DFT results

At the PET-MAD-S 1.6 (machine-learned potential) level, Y4Au3Cd (P4/mmm) (remark: without LO-TO splitting) shows a top zone-centre optical mode of 165 1/cm. According to PET-OMat-S (machine-learned potential), In2Al2PSb3 (R3m) (under biaxial strain of -1% in the (0001) plane) has a mean atomic volume of 30 Å^3/atom. According to MACE-MPA-0 (machine-learned potential), Mg2ZnO3 (Immm) has an E_form of -2.0 eV atom⁻¹. According to HSE06 hybrid DFT, NaAgZnSnS4 (I-4) has a mass density of 3.831 g/cm^3, a mean nearest-neighbour (NN) spacing of 2.445 Å, an a of 5.491 Å, a c lattice constant of 12.74 Å, a mean interatomic distance between silver and its 4 nearest neighbouring atoms of 2.595 Å and a mean interatomic distance between sodium and its 4 nearest neighbouring atoms of 2.687 Å. At the MACE-MPA-0 (machine-learned potential) level, RbKLi2Se2 (P4mm) shows an elastic modulus C44 of 11.73 GPa, an isotropic Poisson ratio (VRH) of 0.229, a longitudinal wave velocity of the polycrystalline aggregate of 3.590 km s⁻¹, a transverse sound velocity vt of the polycrystalline aggregate of 2.127 km s⁻¹ and a Debye temperature (elastic) of 236.8 K. According to DFT-LDA, LaPtSi (I41md) (-1% biaxial strain in the (001) plane) has an electronic DOS in a window of about ±0.2 eV centered on the Fermi energy of 0.639 states/eV per atom, a strain energy of 2.201 meV/atom and an average of the two in-plane principal stresses (tension taken as positive) of -1.584 GPa. At the DFT (PBEsol) level, SrMgNiGa (R3m) shows an electronic DOS in a window of about ±0.2 eV centered on the Fermi energy of 0.584 states/eV per atom, a mean Fermi velocity ⟨vF⟩ of 4.894 10⁵ m/s, a VRH shear modulus G of 23.34 GPa, a modulus of elasticity (Hill average) of 59.38 GPa, an elastic modulus C11 of 106.9 GPa and an elastic modulus C12 of 38.17 GPa. According to MACE-MPA-0 (machine-learned potential), NiCu3 (Pmmm) has a lowest ω_opt(Γ) (< 0 if imaginary) of 117.2 1/cm.